Calculated properties

Fe–Fe pair (neutral atoms, isolated), lowest state identified, spin-unrestricted SCF | scalar-relativistic r2SCAN | expectation value of S² (2 Å apart) 20.2
O + As system (two neutral atoms in free space), lowest state identified, spin-unrestricted SCF | scalar-relativistic r2SCAN | expectation value of S² (1 Å apart) 0.76 | expectation value of S² (1.1 Å apart) 0.75 | expectation value of S² (1.2 Å apart) 0.75 | expectation value of S² (1.3 Å apart) 0.75 | expectation value of S² (1.4 Å apart) 0.76
Se + Kr system (two neutral atoms in free space), lowest state identified, spin-unrestricted SCF | scalar-relativistic r2SCAN | expectation value of S² (0.7 Å apart) 0.00 | expectation value of S² (0.8 Å apart) 0.00 | expectation value of S² (0.9 Å apart) 0.00 | expectation value of S² (1 Å apart) 0.00 | expectation value of S² (1.1 Å apart) 0.00 | expectation value of S² (1.2 Å apart) 0.00
Zn + Tl system (two neutral atoms in free space), lowest state identified, spin-unrestricted SCF | scalar-relativistic r2SCAN | expectation value of S² (2.4 Å apart) 0.76 | expectation value of S² (2.6 Å apart) 0.76
Co + Br system (two neutral atoms in free space), lowest state identified, spin-unrestricted SCF | scalar-relativistic r2SCAN | expectation value of S² (2 Å apart) 2.02
As + Sr system (two neutral atoms in free space), lowest state identified, spin-unrestricted SCF | scalar-relativistic r2SCAN | expectation value of S² (0.7 Å apart) 0.75 | expectation value of S² (0.8 Å apart) 0.75 | expectation value of S² (0.9 Å apart) 0.75 | expectation value of S² (1 Å apart) 0.75 | expectation value of S² (1.1 Å apart) 0.75 | expectation value of S² (1.2 Å apart) 0.75
C + S system (two neutral atoms in free space), lowest state identified, spin-unrestricted SCF | scalar-relativistic r2SCAN | expectation value of S² (0.35 Å apart) 2.00 | expectation value of S² (0.4 Å apart) 2.00 | expectation value of S² (0.45 Å apart) 2.00 | expectation value of S² (0.5 Å apart) 2.00 | expectation value of S² (0.6 Å apart) 2.01 | expectation value of S² (0.7 Å apart) 2.01
Cl + Ti system (two neutral atoms in free space), lowest state identified, spin-unrestricted SCF | scalar-relativistic r2SCAN | expectation value of S² (0.2 Å apart) 3.75 | expectation value of S² (0.25 Å apart) 0.75 | expectation value of S² (0.3 Å apart) 0.75 | expectation value of S² (0.35 Å apart) 0.75 | expectation value of S² (0.4 Å apart) 0.75 | expectation value of S² (0.45 Å apart) 1.06